Simulation summary

double perovskite Ca2InNbO6 by r2SCAN0 → static k value 24.9 [experiment: Ca(In0.5Nb0.5)O3 (alloy, perovskite): static permittivity 30 (ceramic, microwave frequency)]